Calculated properties

| Compound | Space group | System | Method | Remark | Average high-frequency dielectric constant | Directionally averaged long-wavelength refractive index |
|---|---|---|---|---|---|---|
| monoclinic ordered Sr2AsCl0.5Br0.5 | #10 | +1% biaxial strain in the (100) plane | GGA-PBEsol | doubtful | 5.983 | 2.446 |
| rhombohedral ordered In0.4Al0.6N | #160 | +2% biaxial strain in the (0001) plane, other dimensions held | GGA-PBEsol | doubtful | 6.193 | 2.489 |